Simulation summary

Q: What does HSE give for the vacancy–C complex (V(O)–C(Al)) in corundum (Al2O3) (total magnetic moment 0 μB for q = +1 and 1 μB for q = 0, metastable configuration at q = 0) (remark: one charge is never the lowest (negative U); from an extrapolated curve; such barriers missed their lab check, and real ones can be far lower)?
A: The classical barrier to electron trapping by the defect in charge state +1, from configuration-coordinate curves is 0.60 eV.

Task: estimate the HSE result for the Al–Al complex (Al(Hf)–Al(Hf)) in monoclinic HfO2 (space group P2_1/c, #14) (total magnetic moment 1 μB for q = -1 and 0 μB for q = -2, metastable configuration at q = -1) (remark: one charge is never the lowest (negative U); the host also self-traps holes; from an extrapolated curve; such barriers missed their lab check, and real ones can be far lower).
Answer: height of the crossing point above the initial-state minimum in the configuration coordinate diagram, hole capture at q = -2 0.00 eV and non-radiative hole-capture barrier by Marcus theory, starting from charge state -2 0.01 eV

Q: What does HISS give for P at the O position (P(O)) in ZnO (total magnetic moment 0 μB for q = +3 and 1 μB for q = +2, metastable configuration at q = +3) (remark: the same atoms are lower as another defect; a lower electronic state was found; it has rearranged away from the named sites; one charge is never the lowest (negative U); one vibration describes it poorly; from an extrapolated curve; such barriers missed their lab check, and real ones can be far lower)?
A: The classical barrier to electron trapping by the defect in charge state +3, from configuration-coordinate curves is 0.73 eV, the Marcus barrier height for electron trapping at the defect with charge +3 is 0.21 eV and the non-radiative hole-capture barrier by Marcus theory, starting from charge state +2 is 0.00 eV.

Q: What does HSE give for F on O's site in HfZrO4 (space group Pc) (on the O site with 1 Hf + 2 Zr neighbours at a mean 2.11 Å, net spin 0 μB at charge +1 and 1 μB at charge 0, in a metastable form at charge +1) (remark: from an extrapolated curve; such barriers missed their lab check, and real ones can be far lower)?
A: The classical barrier to electron trapping by the defect in charge state +1, from configuration-coordinate curves is 0.06 eV and the Marcus barrier height for electron trapping at the defect with charge +1 is 0.08 eV.

Q: What does DD-r²SCAN give for Hf on In's site next to interstitial O in InGaZnO4 (space group P2/m) (with its cations ordered, on the In site with 6 O neighbours at a mean 2.19 Å, net spin 1 μB at charge +2 and 0 μB at charge +1) (remark: such barriers missed their lab check, and real ones can be far lower)?
A: The classical barrier to electron trapping by the defect in charge state +2, from configuration-coordinate curves is 0.31 eV, the Marcus barrier height for electron trapping at the defect with charge +2 is 0.41 eV, the height of the crossing point above the initial-state minimum in the configuration coordinate diagram, hole capture at q = +1 is 0.02 eV and the non-radiative hole-capture barrier by Marcus theory, starting from charge state +1 is 0.03 eV.

Q: What does HSE give for Bi on Si's site next to C on Si's site in diamond cubic Si (space group Fd-3m) (net spin 1 μB at charge 0 and 0 μB at charge -1) (remark: such barriers missed their lab check, and real ones can be far lower)?
A: The classical barrier to electron trapping by the defect in charge state 0, from configuration-coordinate curves is 0.00 eV, the Marcus barrier height for electron trapping at the defect with charge 0 is 0.00 eV and the non-radiative hole-capture barrier by Marcus theory, starting from charge state -1 is 1.29 eV.

Q: What does DD-r²SCAN give for Ni at the Ti position (Ni(Ti)) in anatase TiO2 (space group I4_1/amd, #141) (M_tot = 1 μ_B at q = +1, M_tot = 0 μ_B at q = 0) (remark: the same atoms are lower as another defect; a lower electronic state was found; such barriers missed their lab check, and real ones can be far lower)?
A: The classical barrier to electron trapping by the defect in charge state +1, from configuration-coordinate curves is 0.61 eV.

Q: What does HSE give for the H–Si complex (H(i)–Si(N)) in β-Si3N4 (N site with Si coordination number 3 and average bond distance 1.74 Å, supercell moment 1 μB for charge +1, 0 μB for charge 0) (remark: one charge is never the lowest (negative U); from an extrapolated curve; such barriers missed their lab check, and real ones can be far lower)?
A: The height of the crossing point above the initial-state minimum in the configuration coordinate diagram, hole capture at q = 0 is 0.01 eV.